compound & case & method & remark & result \\
\hline
Si-Si bond oxidation in an aqueous medium with HO$_{2}$⁻ as the oxidant (silicon represented by a SiH(SiH$_{3}$)$_{2}$-SiH$_{3}$ cluster) & cluster-continuum, 1 added explicit waters, etchant at 1 M, stepwise oxidative path & DLPNO-CCSD(T)/CBS//B3LYP-D4 plus ωB97M-V/SMD solvation & this method missed its lab check; with so few waters the separated reactants lie too high, so the etchant seems too reactive & Gibbs energy of the reactant complex relative to the separated reactants (25 °C) 33.3 kJ/mol; Gibbs energy of the intermediate relative to the separated reactants (with the bond whole, 25 °C) 8.1 kJ/mol; Gibbs energy of the second transition state relative to the separated reactants (Si-O forms, Si-Si breaks and O-O breaks, 25 °C) 24.0 kJ/mol; Gibbs energy of the product complex relative to the separated reactants (25 °C) -494.0 kJ/mol \\
reaction of the HF$_{2}$⁻ anion with TaO(OH)$_{2}$–OTaO(OH)$_{2}$ (model compound for Ta$_{2}$O$_{5}$) that cleaves the Ta–O linkage in water & 4 additional explicit waters, etchant concentration 1 mol/L, via initial coordination of the entering group to the metal & r²SCAN-D4/SMD//B3LYP-D4 & this method missed its lab check; includes the metal's uptake of water; the metal may hold too few waters; forms with a further bridge, which can be much lower, were left out & Gibbs energy of the reactant complex relative to the separated reactants (25 °C) -102.0 kJ/mol; Gibbs energy of the first transition state relative to the separated reactants (Ta-F forms, 25 °C) -70.6 kJ/mol; Gibbs energy of the first intermediate relative to the separated reactants (with the bond whole and a new group other than water on the metal, 25 °C) -134.2 kJ/mol; Gibbs energy of the second intermediate relative to the separated reactants (with the bond whole and a new group other than water on the metal, 25 °C) -155.7 kJ/mol; Gibbs energy of the third transition state relative to the separated reactants (2 H transfers, 25 °C) -117.4 kJ/mol; Gibbs energy of the third intermediate relative to the separated reactants (with the bond whole and a new group other than water on the metal, 25 °C) -136.2 kJ/mol \\